{"formula": "uncovered (110) face of copper", "case": "surface Cu atom (bonded to 7 Cu, and to C and Al of the adsorbate; 0.1 Å above the adsorbate-free surface's top heavy atom; one of 2 alike) beside the adsorbed product of the step AlMe3 → AlMe2* + Me*, at a coverage of 0.93/nm²", "xc": "r2SCAN+rVV10", "remark": "the product may have lower forms", "smallest bond length d(Cu–Cu) [Å]": 2.49, "Cu-Cu bond length (max) [Å]": 2.56, "Cu–C(ads) bond length [Å]": 2.27, "Cu–Al(ads) bond length [Å]": 2.49}